Simulation summary

Crystal, Symmetry, Functional, Result
B6Li4O12Ti11, P321, r2SCAN, theoretical density 4.61 g/cm³; cohesive energy 6.28 eV/atom; density of states at the Fermi energy 0.158 per eV per atom
Pb2TmSbO6, C2/c, r2SCAN, theoretical density 9.41 g/cm³; decomposition energy ΔE_d (compound minus competing phases) 17 meV per atom
BCaRu, P4/nmm, PBEsol, theoretical density 4.05 g/cm³; density of states at the Fermi energy 0.58 per eV per atom
Ca2N3V, Cmc2_1, r²SCAN+rVV10, theoretical density 3.70 g/cm³; decomposition energy ΔE_d (compound minus competing phases) 112 meV per atom; cohesive energy 5.31 eV/atom
CaO6SrTi2, Cmcm, r²SCAN+rVV10, theoretical density 4.62 g/cm³; decomposition energy ΔE_d (compound minus competing phases) 15 meV per atom; cohesive energy 6.61 eV/atom
AlAs2K, Fmmm, r²SCAN+rVV10, theoretical density 3.30 g/cm³; cohesive energy 3.09 eV/atom; density of states at the Fermi energy 0.03 per eV per atom
MgN2Sn, Pna2_1, r2SCAN, theoretical density 5.10 g/cm³; cohesive energy 4.14 eV/atom
BeIr2Zn, Fm-3m, r2SCAN, theoretical density 15.46 g/cm³; decomposition energy ΔE_d (compound minus competing phases) 141 meV per atom; cohesive energy 5.13 eV/atom; density of states at the Fermi energy 0.80 per eV per atom